DFT results

ZnBr₃ [C2], lattice parameters set to CdBr₃ values; HSE; computed band gap: 3.6 eV
AlAsO₄ [Cmcm]; HSE; computed band gap: 5.0 eV
C₂₀H₁₂N₄NiS₈ [P1̄]; r2SCAN+D3(BJ); computed band gap: 0.0 eV
Ca₃Mg₆BiSb₂As₃ [P31m]; GW (G₀W₀@r2SCAN); computed band gap: 1.9 eV
BaZnBiH [P3m1]; HSEsol; computed band gap: 1.1 eV
C₁₈H₁₂N₄ [P1̄], at 2 gigapascals; HISS; computed band gap: 2.4 eV
TaV₂ [Fd3̄m], lattice parameters set to TaMo₂ values; HLE17; computed band gap: 0.0 eV; vs experimental value: unstrained TaV2 (C-15, Fd-3m): band gap = 0 eV (a metal, no gap)
Cu₂HgSnTe₄ [Ama2]; M06-2X; computed band gap: 2.8 eV
Cs₂HfClBr₅ [I4mm]; LAK; computed band gap: 3.8 eV
Lu₂Al₃P₃S₃ [Pmm2]; N12; computed band gap: 1.8 eV
CsK₂AsO₄ [I4̄2m]; HSE; computed band gap: 5.2 eV
Cu₂NiSn [P4/mmm], -1.5% axial strain in the [110] direction; HSE; computed band gap: 0.0 eV